At the TASK level, an O vacancy near the interface of HfO2 on GaAs(110) (0.0 Å into the GaAs from interface 1, the upper (110) face of GaAs against HfO2, at a site bonded to 1 Ga + 1 Hf) (remark: one site in one model; a metastable level in HSE06; the same calculation in HSE06 missed its lab check) shows a Fermi level position above the GaAs VBM where the stable charge state changes between 0 and -1 of 1.17 eV and a Fermi level position above the GaAs VBM where the stable charge state changes between -1 and -2 of 1.29 eV.